Calculated properties

ordered Ba0.25Ca0.75Te in Pm-3m, No. 221; PBEsol+D3; computed energy band gap 1.54 eV
ordered W0.5Mo0.5O3 in R3m, No. 160, at 8 GPa; N12; computed energy band gap 1.81 eV